Computed values

Within LDA, Nd-doped polar orthorhombic HfO2 (Pca2₁) with Nd on 6.25% of cation sites and charge-compensating vacancies on 1.56% of O sites ((111) film at -2% biaxial strain, one quasi-random Hf30Nd2O63 cell, lowest unconstrained path found for polarization reversal in 32 formula units) (remark: not checked against measurements) is found to have an activation barrier for ferroelectric switching of 31.9 meV per formula unit.
Within DD-PBE0 on HSE06 geometries, the Mg-Mg pair (Mg_Ga–Mg_Ga) in GaP (charge -1, spin 1/2, about C2v symmetry, nucleus: Ga with 4 P at 2.31 to 2.37 Å, 2.31 Å from the atom with the most spin, mean of 2 alike) (remark: probably depends on the cell's size; the isotropic part lacks core polarization) is found to have an isotropic hyperfine parameter a(⁶⁹Ga) of -36.0 MHz and a ⁶⁹Ga anisotropic hyperfine parameter b (A∥ = a + 2b) of -1.09 MHz.
Within r²SCAN + one-dimensional multiphonon theory with HSE06 coupling, the vacancy-N pair (Vac_Zn–N_O) in ZnO (net spin 1 μB at charge 0 and 2 μB at charge -1, in a metastable form at charge 0) (remark: one charge is never the lowest (negative U); may be a broken-symmetry spin state; such values missed their lab check badly, and real capture can be far faster) is found to have a direct non-radiative multiphonon capture cross-section for electrons at 300 K, defect initially in charge state 0 of 1.5e-21 cm².
Within r2SCAN, vacancy-assisted diffusion of substitutional Al on Zn sites in cubic ZnS (path: the lowest for long-range travel, charge -1) (remark: not checked against measurements) is found to have a ΔP_min, lowest principal value of the transition-state elastic dipole tensor less the orientational average of the ground-state one (P > 0 for expansion) of -5.2 eV, a ΔP_2 (ΔP_1 ≤ ΔP_2 ≤ ΔP_3), principal values of the saddle-point elastic dipole minus the orientation-averaged ground-state dipole, positive = expansive of -3.2 eV and a ΔP_max, largest principal elastic dipole of the transition state after subtracting the orientation-averaged ground-state dipole (positive for dilatation of the crystal) of 1.8 eV.
La-doped polar orthorhombic ZrO2 (Pca2₁) with La on 12.5% of cation sites and charge-compensating vacancies on 3.12% of O sites (clamped to the polar phase's (001) plane at 0% biaxial strain, in its own lowest orientation, one quasi-random Zr28La4O62 cell) was studied in PBEsol (remark: not checked against measurements; the best-oriented polar phase is strongly distorted), where its shortest pseudocubic lattice parameter equals 5.127 Å, its intermediate edge length of the pseudocubic cell equals 5.181 Å and its long-axis lattice parameter of the pseudocubic cell equals 5.257 Å.
Within r2SCAN, a Ga atom (bonded to 4 O; 3.07 Å from the defect) at an O vacancy (charge 0; the missing O was bonded to 1 In and 2 Ga; nearest metals Ga at 1.6 Å, Ga at 1.6 Å, In at 2.9 Å, Ga at 3.1 Å and Zn at 3.1 Å) in amorphous In-Ga-Zn oxide (In:Ga:Zn = 1:2:1) (remark: such values missed their lab check; a learned potential made the glass) is found to have a quadrupole interaction constant C_Q of the ⁷¹Ga nucleus of 17.0 MHz and an asymmetry parameter η of the electric field gradient tensor of 0.89.
Within ωB97M-V/SMD//B3LYP-D4 with 12 explicit outer waters, the neutral complex [Pt(NH3)2(OH)4] in water (octahedral, singlet) is found to have a sum of IAO charges on the outer-shell water molecules of -0.42 e.
Within r²SCAN+rVV10, an isolated Y adatom on the clean (010) surface of NiSi (space group Pnma, shortest axis b) (remark: this method missed its lab check on metal adatoms; the adatom is metastable, as it's lower once it enters or rearranges the surface; the thin slab distorts; the surface is metastable, as it has a lower form) is found to have an E_ads (vs. isolated atom, negative = bound) of -6.166 eV.